Calculated properties

pristine Ru(0001), surface Ru atom (bonded to 9 Ru, and to Cl of the adsorbate; level with the adsorbate-free surface's top heavy atom; one of 4 alike) beside intact adsorbed MoCl5, coverage = 0.99/nm2 | r2SCAN+rVV10 | shortest Ru–Ru bond 2.57 angstrom | d_max(Ru–Ru) 2.75 angstrom | d(Ru–Cl_ads) 2.55 angstrom